DFT results

[PBEsol] CdZn3O4 (space group Pm), Mg substituting for Zn (site 1 of 3), 1 in 12: unit cell dimension a = 5.358 Å, unit cell dimension b = 3.295 Å, lattice constant c = 5.797 Å, avg. dopant–NN distance (4 neighbors) = 1.988 Å, change in cell volume per atom = 0.117 %
[LDA] NiPt (space group #166): unit cell dimension a = 2.666 Å, lattice constant c = 12.42 Å
[PBEsol] Si2CGe (space group #156): unit cell dimension a = 3.439 Å, lattice constant c = 11.77 Å
[r²SCAN+D3(BJ)] Hf2TiS6 (space group #164): unit cell dimension a = 3.557 Å, lattice constant c = 17.39 Å